Q: What does PBEsol ΔSCF on r²SCAN+rVV10 geometries give for a surface Ru atom (bonded to 9 Ru, and to Cl of the adsorbate; level with the adsorbate-free surface's top heavy atom; one of 8 alike) beside the adsorbed product of the step TiCl2* → TiCl* + Cl* (earlier: TiCl4 dissociates at its bond to Cl, then the fragment gives Cl to the face) on bare Ru(0001) slab (θ = 0.99 nm⁻²) (remark: its lab check passed, but had no case like this; the product may have lower forms)?
A: The Ru 3d5/2 binding energy (referenced to the Fermi level, calibrated to one measured line) is 279.78 eV and the ruthenium 3d5/2 core-electron binding energy shift (ΔCEBE) from the same level in the substrate is -0.21 eV.